Hf substituting for W at a ⟨100⟩ edge dislocation in cubic W (Im-3m) (slip vector ⟨100⟩ on (011), line sense along ⟨011⟩, one defect per 8.9 Å of dislocation length) was studied in PBEsol, where its distance between Hf and its closest neighboring atom at the core equals 2.60 Å, its Loewdin partial charge of the hafnium atom at the dislocation core equals 0.06 e, its distance r from the core center, most stable site equals 1.5 Å and its excess Voronoi volume of its most stable site in the clean dislocation core equals 24.5 %.